Calculated properties

Within r²SCAN-D4//ωB97X-D3(BJ), the gas-phase dissociative ionization e⁻ + CrO2(OH)(OtBu) → CrO2(OH)⁺ + OtBu + 2 e⁻ (remark: not checked against measurements) is found to have a 0 K thermochemical threshold energy of 13.49 eV.
Within ωB97M-V//ωB97X-D3(BJ), the gas-phase dissociative ionization e⁻ + Ni(allyl)(hfac) → Ni(hfac) + allyl⁺ + 2 e⁻ (hfac: hexafluoroacetylacetonato) (remark: not checked against measurements) is found to have a 0 K thermochemical threshold energy of 10.44 eV.
the CO⁺ + MnH(CO)<sub>3</sub> + 2e⁻ fragmentation channel of gas-phase MnH(CO)<sub>4</sub> under electron impact was studied in CCSD(T)//ωB97X-D3(BJ) (remark: not checked against measurements; some of this molecule's thresholds have a large triples correction; a ground state's spin is unsure; spin-contaminated), where its 0 K thermochemical threshold energy equals 15.86 eV.
Within PBE0-D3(BJ)//ωB97X-D3(BJ), the gas-phase reaction Co(CO)2(NO)(tetrahydrofuran) + e⁻ → Co(CO)2(NO)⁻ + tetrahydrofuran⁺ + e⁻ (thf: tetrahydrofuran) (remark: not checked against measurements) is found to have a 0 K thermochemical threshold energy of 8.02 eV.
the gas-phase ion-pair formation e⁻ + RhCp(vtms)(CO) → RhCp(CO)⁻ + SiMe3(vinyl)⁺ + e⁻ (vtms: vinyltrimethylsilane) was studied in B2GP-PLYP-D3(BJ)//ωB97X-D3(BJ) (remark: not checked against measurements), where its 0 K thermochemical threshold energy equals 9.84 eV.
Within CCSD(T)//ωB97X-D3(BJ), the ionizing electron–Fe(CO)(NO)<sub>2</sub> collision in the gas phase that yields the Fe(CO)(NO) cation, a neutral NO fragment and 2 free electrons (remark: not checked against measurements; a ground state's spin is unsure) is found to have a 0 K thermochemical threshold energy of 9.18 eV.
Within r²SCAN-D4//ωB97X-D3(BJ), the gas-phase dissociative ionization e⁻ + Si(NMe2)2(NEtMe) → Si(NMe2)(NEtMe) + NMe2⁺ (rearranged) + 2 e⁻ (remark: not checked against measurements) is found to have a 0 K thermochemical threshold energy of 8.00 eV.
Within PBE0-D3(BJ)//ωB97X-D3(BJ), the gas-phase dissociative ionization e⁻ + Co(CO)2(NO)(NMe3) → Co(CO)(NO)(NMe3)⁺ + CO + 2 e⁻ (remark: not checked against measurements) is found to have a 0 K thermochemical threshold energy of 7.72 eV.
the gas-phase ion-pair formation e⁻ + SeMe(tBu) → SeMe⁻ + tBu⁺ + e⁻ was studied in r²SCAN-D4//ωB97X-D3(BJ) (remark: not checked against measurements), where its 0 K thermochemical threshold energy equals 7.33 eV.
the gas-phase dissociative ionization e⁻ + SbH(tBu)2 → SbH(tBu) + tBu⁺ + 2 e⁻ was studied in CCSD(T)//ωB97X-D3(BJ) (remark: not checked against measurements), where its 0 K thermochemical threshold energy equals 8.88 eV.
the gas-phase dissociative electron attachment e⁻ + SiCpF3 → SiCpF2⁻ + F was studied in PBE0-D3(BJ)//ωB97X-D3(BJ) (remark: not checked against measurements), where its 0 K thermochemical threshold energy equals 4.57 eV.
Within CCSD(T)//ωB97X-D3(BJ), the gas-phase ion-pair formation e⁻ + HfCp(NMe2) → Hf(NMe2)⁺ + Cp⁻ + e⁻ (remark: not checked against measurements; spin-contaminated) is found to have a 0 K thermochemical threshold energy of 8.29 eV.